First-principles data

According to rev-vdW-DF2, the band of the Si-H stretch of SiH2 bonded to two Si (the higher in wavenumber of 2 such; one mode per cell) at the reacting site before the step H* + H* → H2(g) (with one atom from each of two neighbouring top atoms that aren't dimerised (SiH-H and GeH-H); each site atom also has an outer H) on H:Si(001)-2×1 (2.4 nm² cell) has a d_avg of the bonds involved in the stretching mode of 1.498 Å.

At the rev-vdW-DF2 level, the band of the O-H stretch of OH bonded to Si (2 modes per cell) at the reacting site before the step O-H* + SiHCl3 → O-SiHCl2* + HCl on amorphous SiO₂ surface with 4.1 OH groups per nm² (1.5 nm² cell) (remark: one small patch, and a learned potential made the glass) shows a d_avg of the bonds involved in the stretching mode of 0.970 Å.

According to rev-vdW-DF2, the band of the Mo-Cl stretch of Cl bonded to Mo (2 modes per cell) at the reacting site after the step O-H* + MoCl5 → O-MoCl4* + HCl on (0001)-oriented α-Al₂O₃ with a hydroxylated surface (15.3 bridging OH sites/nm²) (1.4 nm² cell) (remark: the product may have lower forms) has a d_avg of the bonds involved in the stretching mode of 2.342 Å.

According to r2SCAN+rVV10, the band of the symmetric N-C stretch of CH3 bonded to N (mixed with the rock of CH3 bonded to N; one mode per cell) at the reacting site after the step O-H* + SiMe2(NMe2)2 → O-SiMe2(NMe2)* + HNMe2 on hydroxylated m-HfO₂(1̄11) surface (OH coverage: 2.3 nm⁻² terminal, 2.3 nm⁻² bridging) (1.3 nm² cell) (remark: the product may have lower forms) has a d_avg of the bonds involved in the stretching mode of 1.487 Å, an axial component of the bond's Cartesian interatomic force constant of 16.4 eV/Å² and a relative weight of the specified vibration in the band of 53 %.

At the GGA-PBEsol level, the band of the symmetric N-C stretch of CH3 bonded to N (mixed with the rock of CH3 bonded to N; one mode per cell) at the reacting site after the step N-H* + SiMe3(NMe2) → N-SiMe2(NMe2)* + CH4 on β-Si3N4(0001) with 6.0 NH2 and 6.0 NH per nm² (1.5 nm² cell) (remark: the product may have lower forms) shows a d_avg of the bonds involved in the stretching mode of 1.447 Å.

At the r2SCAN+rVV10 level, the band of the antisymmetric Mo-O stretch of O bonded to three Mo (the lower in wavenumber of 2 such; 8 modes per cell) on Mo(110), with half a layer of O in threefold hollows (2×1) (1.1 nm² cell) shows a d_avg of the bonds involved in the stretching mode of 2.048 Å and an axial component of the bond's Cartesian interatomic force constant of 8.6 eV/Å².

At the rev-vdW-DF2 level, the band of the symmetric C-H stretch of CH3 bonded to C (3 modes per cell) at the reacting site after the step O-H* + Hf(NEtMe)4 → O-Hf(NEtMe)3* + HNEtMe on (OH + H)/Ge(100)-(2×1) with one pair on every dimer and all pairs oriented alike along the row (1.3 nm² cell) (remark: the product may have lower forms) shows a d_avg of the bonds involved in the stretching mode of 1.103 Å.